Calculations on antiperovskite InNSc3 (-2.4% strain applied along the [110] axis) with HSE06 yield a calculated band gap of 0.00 eV.

With LDA, we obtain for Br6Rb2Sn in I4/m, #87 a calculated band gap of 1.01 eV.

With PBEsol+SOC, we obtain for CGaHf2 in R-3m, #166 a density of states within about 0.2 eV of the Fermi level of 0.294 states/eV per atom and a mean Fermi velocity of 5.945 10⁵ m/s.

Calculations on AuCuF6 in R-3, #148 (+3% shear, axes [0001] and [11-20]) with LDA (remark: doubtful: it relaxed to a cell whose proportions differ from the given one's by over 8%) yield an energy relative to the unstrained cell of 1.147 meV/atom and a shear stress of 1.027 GPa.

Calculations on ordered Sn0.5Ge0.5S0.5Te0.5 in R3m, #160 ((0001) plane strained biaxially by +0.8%) with evGW0@r2SCAN (remark: doubtful: the gap is so narrow that the bands may be crossed or inverted) yield a calculated smallest direct gap of 0.092 eV.

Calculations on Mg2Pd in I4/mmm (on the lattice of Ti2Pd) with BEEF-vdW yield a lowest optical phonon at the zone centre (negative if imaginary) of 202.8 cm⁻¹.

Calculations on Ti3RuCd2 in P4/mmm with LDA yield a density of states within about 0.2 eV of the Fermi level of 0.978 states/eV per atom and a largest spin moment on one atom of 0.000 μB.

Calculations on AgCl6Fr2Mo in Fm-3m, #225 with optB88-vdW yield a net moment of 0.30 μB/atom.

Calculations on Ta10VZr in C2/m, #12 with HISS yield a calculated band gap of 0.00 eV.

With PET-OMAD-S (machine-learned potential), we obtain for Hg3STe2 in Imm2 a shear modulus (Hill average) of 12.86 GPa, a Young's modulus (Hill average) of 35.21 GPa, a Poisson's ratio (Hill average) of 0.369, a longitudinal speed of sound in a polycrystal of 2.803 km/s, a transverse speed of sound in a polycrystal of 1.279 km/s and an elastic Debye temperature of 136.2 K.

With PBEsol, we obtain for AlO2Pt in R-3m, #166 (remark: without LO-TO splitting) a top optical phonon of 778 cm-1.

Calculations on Br3H3Hf3STe2 in Cm, #8 with MACE-MPA-0+D3(BJ) (machine-learned potential) yield a bulk modulus of 42 GPa.

With RPA@r2SCAN, we obtain for IrPZr in F-43m, #216 an energy of formation of -0.94 eV/atom.

Calculations on H2SeSr2 in I4/mmm, #139 (+6.75% shear, axes [110] and [001]) with r2SCAN (remark: without LO-TO splitting) yield a top optical phonon of 963 cm-1.

Calculations on NaLiAu2Pb2Te4 in P2 with PBEsol yield a bulk modulus of 27 GPa.

With r2SCAN, we obtain for ordered Cd0.6Zn0.4Te in I-4m2, #119 a lowest optical phonon at the zone centre (negative if imaginary) of 31.04 cm⁻¹.